With the Wannier-Mott model (on r²SCAN's masses and permittivity), we obtain for Rb2PtC2 (#164) a calculated binding energy of the exciton that the optical gap counts of 0.15 eV.
Calculations on LiAlF4 (F-43m) with GGA-PBE yield an energy of formation of -3.31 eV/atom.